Computed values

Task: estimate the Stillinger-Weber (force field) result for Cd2Hg2SSe3 [Amm2].
Answer: average volume per atom 27.1 Å^3/atom

Q: What does HISS give for orthorhombic TiBi2 [Fddd]?
A: The calculated band gap is 0.00 eV.

Q: What does mTASK give for an Au atom occupying a W lattice site (Au_W) in 2H-WTe2 (on 1 of 8 sublattice sites) (remark: doubtful: the moment doesn't fit the electron count, so bands are partly filled on this k-mesh)?
A: The net μ_spin per cell is 0.772 Bohr magnetons and the largest local spin magnetic moment μ_spin is 0.887 Bohr magnetons.

Q: What does PBEsol give for the (001) surface of orthorhombic Sc2ZrN3 [Immm] (9.5-Å-thick slab)?
A: The near-Fermi-level density of states (DOS, window half-width ≈ 0.2 eV) is 0.273 states/eV per atom.

Task: estimate the r2SCAN result for monoclinic CaAuZn2 [P2_1/m].
Answer: average volume per atom 19.5 Å^3/atom

Task: estimate the BEEF-vdW result for an In atom occupying a Hg lattice site (In_Hg) (2-fold site) in triclinic Hg2OCl [P-1] (on 1 of 16 sublattice sites) (remark: doubtful: it includes the strain energy of another functional's geometry).
Answer: substitution energy -1.35 eV

Q: What does rev-vdW-DF2 give for monoclinic MoW3O12 [Cm]?
A: The mixing energy relative to MoO3 and WO3 in the P21/m structure is 1.339 meV atom⁻¹.

Q: What does PBEsol give for the (001) surface of tetragonal YCu4 [I4/mmm] (8.9-Å-thick slab)?
A: The E_surf is 1.30 J m-2.

Q: What does HSE12s give for the (110) surface of cubic Ba2AuCu [Fm-3m] (11.0-Å-thick slab) (remark: doubtful)?
A: The near-Fermi-level density of states (DOS, window half-width ≈ 0.2 eV) is 0.894 states/eV per atom.

Task: estimate the r2SCAN result for an Al atom occupying a Hg lattice site (Al_Hg) in tetragonal Cu2HgI4 [P-42m] (on 1 of 4 sublattice sites).
Answer: unit-cell edge length a 6.123 Å, cell length c 6.284 Å, mean distance between the dopant and its 4 nearest neighbours 2.596 Å and lattice volume change on a per-atom basis 0.126 %

Q: What does r2SCAN give for the (010) surface of Mn2Rh3Ge [Cmmm] (12.8 Å film)?
A: The E_surf is 1.66 J m-2.

Q: What does PET-MAD-S 1.6 (machine-learned potential) give for the neutral Ar interstitial (Ar_i) in triclinic K2Cd3SnP4 [P1] (30 atoms per supercell, pure elements as reference)?
A: The E_f is 2.46 eV.

Experimentally, Sb2S3 (Pnma) has a smallest direct gap of 1.72 eV (single crystal, optical absorption).
Task: estimate the r2SCAN+rVV10+SOC result for monoclinic Sb2S3 [P2_1/c].
Answer: calculated lowest direct bandgap 2.073 eV

Q: What does MACE-MPA-0 (machine-learned potential) give for monoclinic FeNi5B4 [C2/m] (remark: doubtful: the cell and its end members may not have kept one structure)?
A: The mixing energy relative to Fe3B2 and Ni3B2 in the Immm structure is 60.12 meV atom⁻¹.

Q: What does MS2 give for the (100) surface of InAl4P2As3 [Imm2] (8.0 Å film)?
A: The calculated band gap is 1.12 eV.

Task: estimate the BEEF-vdW result for a neutral Ni-on-Ag antisite (Ni_Ag) in tetragonal CoNi2AgAl4 [P4/mmm] (32 atoms per supercell) (remark: doubtful).
Answer: net μ_spin per cell 3.216 Bohr magnetons

Task: estimate the PBEsol result for a (110) slab of HfAl (thickness: approx. 12 Å).
Answer: unit-cell edge length a 4.275 Å, b-axis length 5.633 Å, average nearest-neighbor distance 2.719 Å and thickness between the outermost atoms 10.77 Å

Task: estimate the r2SCAN result for a Cu atom occupying a Cd lattice site (Cu_Cd) in cubic CdSe [Fm-3m] (on 1 of 16 sublattice sites).
Answer: unit-cell edge length a 5.672 Å, mean distance between the dopant and its 6 nearest neighbours 2.715 Å and lattice volume change on a per-atom basis -0.706 %

Q: What does r2SCAN give for a neutral Te vacancy defect (Vac_Te) (3-fold site) in tetragonal Ti4SnTe8 [I-4m2] (26 atoms per supercell)?
A: The near-Fermi-level density of states (DOS, window half-width ≈ 0.4 eV) is 0.406 states/eV per atom, the electron spin polarization in an energy window around E_F is 58.77 %, the net μ_spin per cell is 7.263 Bohr magnetons and the largest local spin magnetic moment μ_spin is 0.949 Bohr magnetons.

Q: What does PBEsol+DMFT give for tetragonal Ir5Ni [P4/mmm]?
A: The long-time d-shell moment in the paramagnet (maximum over sites) is 0.125 Bohr magnetons, the largest instantaneous d-shell magnetic moment is 1.063 Bohr magnetons and the QP mass enhancement is 1.106.

Task: estimate the PBEsol result for the (10-11) surface of In6Al7 [R-3m] (9.5 Å film).
Answer: average nearest-neighbor distance 2.885 Å, height difference between the highest and lowest nuclei in the film 8.867 Å and shortest nearest-neighbor distance 2.697 Å

Q: What does PBEsol give for the neutral N interstitial (N_i) in monoclinic La2Cr2C3 [C2/m] (28 atoms per supercell)?
A: The near-Fermi-level density of states (DOS, window half-width ≈ 0.4 eV) is 0.687 states/eV per atom.

Q: What does r2SCAN give for a neutral Ta vacancy in TaNb2N3 [Imm2] (24-atom cell, from the pure elements)?
A: The E_f is 4.05 eV.

Q: What does r2SCAN give for tetragonal BaTiNiAs2 [I-4m2]?
A: The unit-cell edge length a is 4.020 Å and the cell length c is 13.47 Å.